First-principles data

crystal  case  method  remark  result
amorphous Al2O3 with 7.2 OH per nm²  reaction OH* + benzotriazole → C6H4N3* + H2O, 1.11 nm² cell, gas at 10 Pa  transition-state theory on rev-vdW-DF2//r2SCAN+rVV10  this method missed its lab check on sticking probabilities; a higher saddle may lie on the way; one patch of a glass that a learned potential made; other bonds change too; the slab has a lower form  log10 γ (γ = reaction probability per collision) at 250 °C -2.2
amorphous MoO3 with 4.1 OH per nm² (a model of molybdenum's native oxide)  reaction [C4H9O3P]H* + HfCl4 → [C4H9O3P]HfCl3* + HCl at a full inhibitor layer of butylphosphonic acid (bound by BuPO3H2 + OH* → PC4H10O3* + H2O; 3.4 per nm²), 1.46 nm² cell, gas at 10 Pa  transition-state theory on HSE06-D3(BJ)//r2SCAN+rVV10  not checked against measurements; from a constrained structure, not a true saddle; one patch of a glass that a learned potential made; with estimated vibrations  log10 γ (γ = reaction probability per collision) at 250 °C 0.0
bare ruthenium(0001)  reaction CoCp(CO)2 → Co(C5H5)(CO)* + CO* (CoCp(CO)2 = dicarbonyl(cyclopentadienyl)cobalt) at a full inhibitor layer of (dimethylamino)trimethylsilane (bound by SiMe3(NMe2) → SiC5H14N* + ½ H2; 1.9 per nm²), less one molecule per cell,, lateral cell area 1.57 nm², under 10 Pa of gas  transition-state theory on optB88-vdW//r2SCAN+rVV10  not checked against measurements; with estimated vibrations  log10 γ (γ = reaction probability per collision) at 250 °C 0.0
the gas-phase oxidative addition Ir(C2H4)(acac) + NH3 → IrH(C2H4)(acac)(NH2)  acac: acetylacetonate  transition-state theory with Eckart tunneling on ωB97M-V//ωB97X-D3(BJ)  this method missed its lab check on rates; overstated, as the saddle lies below the reactants; may be far slower at low pressure; the pair may be trapped as a complex  log10(k∞/k_coll) at 100 °C 0.0; log10(k∞/k_coll) at 200 °C -0.1; log10(k∞/k_coll) at 300 °C -0.4; log10(k∞/k_coll) at 400 °C -0.8
gas-phase ligand exchange Mo(N(CH3)2)4 + SiH2Cl2 → Mo(N(CH3)2)3Cl + SiH2ClN(CH3)2  -  transition-state theory with Eckart tunneling on ωB97M-V//ωB97X-D3(BJ)  not checked against measurements  log10(k∞/k_coll) at 100 °C -9.4; log10(k∞/k_coll) at 200 °C -8.7; log10(k∞/k_coll) at 300 °C -8.2; log10(k∞/k_coll) at 400 °C -7.8
vapor-phase conversion of Zn(CH3)2 and OH into Zn(CH2)(CH3) and H2O by an abstraction mechanism  -  transition-state theory with Eckart tunneling on ωB97M-V//ωB97X-D3(BJ)  overstated, as the saddle lies below the reactants  log10(k∞/k_coll) at 100 °C -1.1; log10(k∞/k_coll) at 200 °C -1.4; log10(k∞/k_coll) at 300 °C -1.6; log10(k∞/k_coll) at 400 °C -1.7
hydroxylated m-ZrO2(-111) with 4.5 × 10¹⁴ bridging OH/cm²  reaction O-H* + Mo(NtBu)2(NMe2)2 → O-Mo(NtBu)2(NMe2)* + HNMe2 (Mo(NtBu)2(NMe2)2 = bis(tert-butylimido)bis(dimethylamido)molybdenum), lateral cell area 1.33 nm², under 10 Pa of gas  transition-state theory on optB88-vdW//r2SCAN+rVV10  r2SCAN+rVV10 missed its lab check on sticking probabilities; a lower path may exist  log10 γ (γ = reaction probability per collision) at 250 °C 0.0
amorphous SiO2 (4.1 OH per nm²) that has undergone O-H* + MoO2Br2 → O-MoO2Br* + HBr  reaction MoO2Br* + H2 → MoHO2* + HBr, lateral cell area 1.45 nm², under 10 Pa of gas  transition-state theory on ωB97M-V//r2SCAN+rVV10  not checked against measurements; no saddle was found; one patch of a glass that a learned potential made; the reference surface relaxed to a lower form; the slab has a lower form  log10 γ (γ = reaction probability per collision) at 250 °C -13.0